At the LDA level, Ti3CN2 (No. 164) (+0.5% biaxial strain parallel to (0001)) shows a V/N of 9.4 Å3/atom. At the MACE-MPA-0 (machine-learned potential) level, Hf3N2 (No. 160) (-0.75% biaxial strain parallel to (0001)) shows a V/N of 13.7 Å3/atom. According to r2SCAN, AuAg2In (No. 156) has a V/N of 18.8 Å3/atom. At the LDA level, Si2CGe (No. 160) (-1% biaxial strain parallel to (0001)) shows a V/N of 14.3 Å3/atom.